{"formula": "bare Co(0001) surface", "case": "reaction Hf(NMe2)4 → Hf(NMe2)3* + NMe2* (Hf(NMe2)4 = tetrakis(dimethylamido)hafnium) at a full inhibitor layer of acetylacetone (enol) (bound by Hacac → C5H7O2* + ½ H2; 2.7 per nm²), less one molecule per cell,, 1.47 nm² cell, gas at 10 Pa", "xc": "transition-state theory on r2SCAN+rVV10", "remark": "not checked against measurements; an unconfirmed saddle; the inhibitors move aside, over an unknown barrier; the product can fall back, so it assumes a further step that takes 1 s; with estimated vibrations", "log₁₀ of the net reaction rate per surface site (s⁻¹) at 150 °C, side reactions ignored": -9.8, "log₁₀ of the net reaction rate per surface site (s⁻¹) at 250 °C, side reactions ignored": -11.5, "log₁₀ of the net reaction rate per surface site (s⁻¹) at 350 °C, side reactions ignored": -12.6}